Computed values

DFT-r2SCAN run on a-InGaZnO (In:Ga:Zn = 4:1:1), In atom (bonded to 5 O; 3.62 Å from the defect) at interstitial H (charge +1; as a hydroxyl; nearest metals Zn at 2.3 Å, Ga at 2.5 Å, In at 2.6 Å, In at 3.4 Å and In at 3.4 Å) (remark: such values missed their lab check, which had only other elements; a learned potential made the glass; includes a lasting rearrangement of the glass) finished: QCC C_Q for In-115 = -264 MHz, asymmetry parameter of the nuclear quadrupole interaction = 0.51
DFT-HSE06 run on cubic O3Y2, substitutional copper on the yttrium site, charge +2, spin 1, on the Y site with 6 O at a mean 2.28 Å, about C1 symmetry, nucleus: Y with 6 O at 2.18 to 2.36 Å, 2.27 Å from the atom with the most spin (remark: hardly checked against measurements for such a metal; a lower, rearranged state exists; the isotropic part lacks core polarization) finished: ⁸⁹Y isotropic hyperfine coupling constant = 5.50 MHz, ⁸⁹Y uniaxial hyperfine constant (A∥ − a_iso)/2 = -1.08 MHz
DD-PBE0 run on interstitial H in amorphous In2O3 (in cells of 150 atoms), 150-atom sample no. 6 (remark: a learned potential made the glass; the activation energy is too high, to judge by measurements on In-Ga-Zn oxides) finished: long-range migration barrier from the lowest-energy site, charge state +1 = 1.53 eV
LAK ΔSCF on r²SCAN geometries run on TiN(001)/m-HfO2(010)/TiN(001) stack with 7.5 extra O atoms per nm², N atom (bonded to 5 Ti at 1.95 to 2.42 Å; 2.9 Å from the defect's centre; 0.3 Å into the electrode from the electrode's outer plane) at O on N's site (0.3 Å into the electrode from the electrode's outer plane) in a stack (remark: atoms' shifts narrowly missed their lab check; one small model of the interface) finished: N 1s chemical shift relative to the same atom in the absence of the defect = 0.21 eV
r²SCAN+rVV10//rev-vdW-DF2 run on NiCp(NO) adsorbed on Ni-terminated δ-Ni2Si(100) (axes b < a < c) precovered with 22.9 Ni per nm², periodic surface cell of 1.05 square nanometres (remark: the same calculation in rev-vdW-DF2 missed its lab check on clean surfaces; may include the slab's own magnetism; an adsorbate's ring lies on the surface, and has nearly left its metal) finished: change in E_ads with respect to the pristine surface (positive = less strongly bound) = -0.74 eV
PBE0-D3(BJ)/SMD//B3LYP-D4 run on aqueous cleavage of the Ge-S bond of Ge(OH)3-SGeH3 (a cluster model of sulfur-passivated germanium) by HF, 3 additional explicit water molecules, 1 M etchant, associative mechanism (remark: this method missed its lab check; the change with temperature is unreliable) finished: log10 k (Eyring, per bond, k in s⁻¹, 80 °C, 1 M etchant) = 1.3
r²SCAN+rVV10 run on hexagonal GaS (P6_3/mmc), β-GaS structure, uniaxial tensile stress along [0001] finished: transverse strain ε_⊥ orthogonal to [2-1-10] and the load under an applied tensile strain of 1% = -0.1 %, transverse strain ε_⊥ orthogonal to [2-1-10] and the load under an applied tensile strain of 1.75% = -0.1 %, transverse strain ε_⊥ orthogonal to [2-1-10] and the load under an applied tensile strain of 2.5% = -0.1 %, transverse strain ε_⊥ orthogonal to [2-1-10] and the load under an applied tensile strain of 3.8% = -0.2 %
DFT-HSE06 run on diamond cubic Si, substitutional sodium dopant, using elemental reference phases for the atomic chemical potentials (remark: not checked against measurements) finished: ΔE_f(q = +2) with the Fermi energy at the VBM = 3.69 eV
DFT-r2SCAN run on tetragonal N5Ta4 (I4/m), neutral vacancy on the tantalum sublattice, Ta chemical potential set to that of the pure element (remark: not checked against measurements) finished: energy of formation = 1.9 eV
r²SCAN ΔSCF run on TiN(001)–amorphous Al2O3–TiN(001) junction with O added at an areal density of 5.2 nm⁻², O atom (bonded to 3 Al at 1.73 to 1.90 Å; 2.8 Å from the defect's centre; 3.5 Å into the amorphous Al2O3 from the electrode's outer plane) at interstitial O (1.7 Å into the amorphous Al2O3 from the electrode's outer plane) in a stack (remark: atoms' shifts narrowly missed their lab check; one small model of the interface; the stack has a lower, rebuilt form; includes a wider rearrangement of the stack; atoms move off their sites; the shift's zero is unsure by a few tenths of an eV) finished: O 1s BE shift (reference: mean peak position in defect-free amorphous Al2O3, 3–5.5 Å from the metal) = -0.24 eV
DFT-PBEsol run on 2D GeTe (monolayer, SnS prototype), diagonally polarized form, fully relaxed (remark: not checked against measurements; the gap closes, so it's sensitive to the k-mesh) finished: ΔE vs. the polar structure = 2.66 meV per 4-atom cell
r²SCAN+rVV10//rev-vdW-DF2 run on decomposition of adsorbed Ru(CH2C(CH)CH2)(CO)3 to adsorbed Ru(CO)3 and CH2C(CH)CH2 species on the Al/Ru-terminated (110) surface of RuAl (remark: this method puts whole depositions too far uphill; a ligand is bound by another atom than usual; the slab's lower magnetic state isn't used) finished: ΔE of reaction with adsorbates at infinite separation = 0.34 eV
LAK on r²SCAN geometries run on amorphous In-Ga oxide (In:Ga = 3:1), O atom (bonded to 3 In; 2.56 Å from the defect) at interstitial H (charge +1; as a hydroxyl; nearest metals In at 2.7 Å, In at 2.7 Å, In at 2.8 Å, In at 2.9 Å and In at 3.0 Å) (remark: such values missed their lab check; a learned potential made the glass; includes a lasting rearrangement of the glass) finished: electric quadrupole coupling constant C_Q of the O-17 nucleus = 3.78 MHz
DFT-r2SCAN run on amorphous In-Ga-O with In:Ga = 2:1, O atom (bonded to 4 In; 3.96 Å from the defect) at interstitial H (charge +1; as a hydroxyl; nearest metals In at 2.5 Å, In at 2.6 Å, In at 2.7 Å, In at 2.7 Å and Ga at 3.2 Å) (remark: not checked against measurements; a learned potential made the glass; without the cell's charged background, about 0.2 eV higher per unit of positive charge; with the core hole its sign may differ) finished: O 1s binding energy shift in the initial-state approximation, relative to the O mean in the pristine film = 0.11 eV, initial-state contribution to the O 1s binding energy shift, referenced to the same atom with no defect present = 0.01 eV
DD-PBE0 on HSE06 geometries run on 4H-SiC (P63mc), interstitial Ta, 4H polytype, charge +2, spin 1/2, about Cs symmetry, nucleus: C with 3 Si at 1.84 to 1.93 Å and 1 Ta at 2.03 Å, 2.03 Å from the atom with the most spin finished: ¹³C isotropic hyperfine parameter a_iso = -6.71 MHz, ¹³C anisotropic hyperfine parameter b (A∥ = a + 2b) = 9.18 MHz, N↑ − N↓ in the atom's Voronoi cell = 0.087 electrons
PBEsol ΔSCF on r²SCAN+rVV10 geometries run on OH-terminated m-ZrO2(-111) (4.5 bridging OH nm⁻²), C atom (bonded to H, N and C, and to Zr of the surface) of intact adsorbed pyrrole, adsorbed at an areal density of 0.75/nm² (remark: not checked against measurements) finished: core-level C 1s binding-energy shift (relative to C bonded to H, N and C in gaseous pyrrole) = -1.04 eV